Calculated properties

## a-InGaZnO4 (cooling rate 270 K/ps), O atom (bonded to 1 In, 2 Ga and 1 Zn at 1.86 to 2.22 Å), no defects, quench #1
r2SCAN meta-GGA results
remark: such values missed their lab check; a learned potential made the glass
electric quadrupole coupling constant C_Q of the O-17 nucleus: -3.63 MHz
EFG asymmetry parameter η: 0.39

## amorphous In-Ga-Zn oxide (In:Ga:Zn = 10:1:1), O atom (bonded to 3 In and 1 Zn; 2.99 Å from the defect) at an O vacancy holding one H (charge -1; as H on metal; the missing O was bonded to 3 In; nearest metals Ga at 1.6 Å, In at 2.1 Å, In at 2.1 Å, In at 2.2 Å and In at 3.9 Å)
LAK on r²SCAN geometries results
remark: such values missed their lab check; a learned potential made the glass; it may ionize in a larger cell; metals trap two of the electrons, and in HSE06 such forms are almost never as stable as charge +1
electric quadrupole coupling constant C_Q of the O-17 nucleus: -1.86 MHz

## amorphous multicomponent oxide with In, Ga and Zn cations in a mole ratio of 2:2:1, O atom (bonded to 2 In, 1 Ga and 1 Zn at 1.87 to 2.37 Å), no defects, quench #8
r2SCAN meta-GGA results
remark: such values missed their lab check; a learned potential made the glass
electric quadrupole coupling constant C_Q of the O-17 nucleus: 1.43 MHz
EFG asymmetry parameter η: 0.37

## amorphous multicomponent oxide with In, Ga and Zn cations in a mole ratio of 2:1:1, O atom (bonded to 1 In, 1 Ga and 2 Zn; 3.38 Å from the defect) at an O vacancy (charge 0; the missing O was bonded to 2 In and 1 Ga; nearest metals Ga at 1.6 Å, In at 1.9 Å, In at 2.6 Å, Zn at 2.7 Å and Zn at 2.9 Å)
LAK on r²SCAN geometries results
remark: such values missed their lab check; a learned potential made the glass
electric quadrupole coupling constant C_Q of the O-17 nucleus: -3.67 MHz

## amorphous multicomponent oxide with In, Ga and Zn cations in a mole ratio of 1:1:4, O atom (bonded to 1 In, 1 Ga and 1 Zn; 2.95 Å from the defect) at interstitial H (charge -1; as H on metal; nearest metals In at 1.8 Å, In at 2.0 Å, Zn at 3.0 Å, Zn at 3.0 Å and Zn at 3.2 Å)
r2SCAN meta-GGA results
remark: such values missed their lab check; a learned potential made the glass; usually not the lowest form at this charge; includes a lasting rearrangement of the glass
electric quadrupole coupling constant C_Q of the O-17 nucleus: 5.08 MHz
EFG asymmetry parameter η: 0.46

## amorphous multicomponent oxide with In, Ga and Zn cations in a mole ratio of 4:1:1, O atom (bonded to 3 In and 1 Zn; 3.95 Å from the defect) at an O vacancy holding one H (charge -1; as H on metal; the missing O was bonded to 3 In and 1 Ga; nearest metals In at 1.6 Å, In at 1.7 Å, In at 2.5 Å, In at 3.3 Å and In at 3.4 Å)
LAK on r²SCAN geometries results
remark: such values missed their lab check; a learned potential made the glass; it may ionize in a larger cell; metals trap two of the electrons, and in HSE06 such forms are almost never as stable as charge +1
electric quadrupole coupling constant C_Q of the O-17 nucleus: 2.82 MHz

## amorphous multicomponent oxide with In, Ga and Zn cations in a mole ratio of 3:2:1, O atom (bonded to 1 In and 2 Ga; 2.52 Å from the defect) at an O vacancy (charge +2; the missing O was bonded to 2 In and 2 Ga; nearest metals In at 2.2 Å, Ga at 2.2 Å, Ga at 2.3 Å, In at 2.4 Å and In at 3.0 Å)
LAK on r²SCAN geometries results
remark: such values missed their lab check; a learned potential made the glass; includes a lasting rearrangement of the glass
electric quadrupole coupling constant C_Q of the O-17 nucleus: 3.25 MHz

## amorphous indium zinc oxide with an atomic In:Zn ratio of 1:2, O atom (bonded to 3 In and 1 Zn at 1.98 to 2.15 Å), no defects, quench #1
r2SCAN meta-GGA results
remark: such values missed their lab check; a learned potential made the glass
electric quadrupole coupling constant C_Q of the O-17 nucleus: 1.66 MHz
EFG asymmetry parameter η: 0.16

## amorphous multicomponent oxide with In, Ga and Zn cations in a mole ratio of 4:2:3, O atom (bonded to 2 In and 1 Zn; to 2 In and 2 Zn without the defect; 2.23 Å from the defect) at interstitial H (charge -1; as a hydroxyl; nearest metals Zn at 2.3 Å, Zn at 2.3 Å, Zn at 2.5 Å, In at 2.7 Å and In at 3.1 Å)
LAK on r²SCAN geometries results
remark: such values missed their lab check; a learned potential made the glass; it may ionize in a larger cell; metals trap two of the electrons, and in HSE06 such forms are almost never as stable as charge +1
electric quadrupole coupling constant C_Q of the O-17 nucleus: 4.19 MHz

## amorphous multicomponent oxide with In, Ga and Zn cations in a mole ratio of 1:3:2, O atom (neighbours Ga at 1.91 Å (which has 4 O), In at 2.14 Å (5 O), In at 2.14 Å (5 O), Zn at 2.43 Å (4 O); 2.69 Å from the defect) at an O vacancy holding one H (charge -1; as H on metal; the missing O was bonded to 1 In and 2 Ga; nearest metals Ga at 1.5 Å, Ga at 1.7 Å, In at 2.7 Å, Zn at 3.1 Å and In at 3.5 Å)
HSE06 on r²SCAN geometries results
remark: such values missed their lab check; a learned potential made the glass; metals trap two of the electrons, and in HSE06 such forms are almost never as stable as charge +1
electric quadrupole coupling constant C_Q of the O-17 nucleus: 2.44 MHz
EFG asymmetry parameter η: 0.15

## amorphous indium gallium oxide with an atomic In:Ga ratio of 1:1, O atom (neighbours In at 2.08 Å (which has 5 O), In at 2.09 Å (5 O), In at 2.14 Å (6 O); 2.43 Å from the defect) at an O vacancy holding one H (charge +1; as H on metal; the missing O was bonded to 3 In and 1 Ga; nearest metals Ga at 1.9 Å, In at 2.2 Å, In at 2.5 Å, In at 2.8 Å and In at 3.2 Å)
HSE06 on r²SCAN geometries results
remark: such values missed their lab check; a learned potential made the glass
electric quadrupole coupling constant C_Q of the O-17 nucleus: 5.22 MHz
EFG asymmetry parameter η: 0.54

## amorphous multicomponent oxide with In, Ga and Zn cations in a mole ratio of 3:1:2, O atom (bonded to 2 In and 1 Zn; to 3 In and 1 Zn without the defect; 2.50 Å from the defect) at an O vacancy (charge +2; the missing O was bonded to 2 In and 1 Ga; nearest metals In at 2.3 Å, In at 2.4 Å, Ga at 2.6 Å, Zn at 3.4 Å and Ga at 3.5 Å)
r2SCAN meta-GGA results
remark: such values missed their lab check; a learned potential made the glass
electric quadrupole coupling constant C_Q of the O-17 nucleus: 5.02 MHz
EFG asymmetry parameter η: 0.30